With hybrid DFT (HSE06), we obtain for a Mn_Ga-Zn_Ga pair in wurtzite GaN (P63mc) (charge 0, spin 3/2, about Cs symmetry, nucleus: Ga with 4 N at 1.91 to 2.00 Å, 3.2 Å from the atom with the most spin, mean of 2 alike) (remark: the isotropic part lacks core polarization) a ⁶⁹Ga principal hyperfine coupling constant (smallest in magnitude) of 23.5 MHz, a ⁶⁹Ga principal hyperfine coupling constant (second largest in magnitude) of 23.9 MHz and a largest-magnitude principal value of the ⁶⁹Ga hyperfine tensor of 28.2 MHz.